DFT results

When the (10$\bar{1}$0) face of NiZn$_2$Al$_6$ (P$\bar{6}$2m) (11.9 Å thick film) is calculated with MGGAC, the calculated energy gap is 0.0 eV.
When the (110) face of ZrRuNiIn (F$\bar{4}$3m) (4.5 Å thick film) is calculated with HSE06, the calculated energy gap is 0.0 eV.
When the (100) surface of Hf2PtSi2 (P4/mbm) (9.5 Å film) is calculated with HSE03+SOC, the calculated energy gap is 0.0 eV.
We ran rev-vdW-DF2 on Sb$_2$AsTeS (C2/m) and found that its calculated energy gap is 0.0 eV.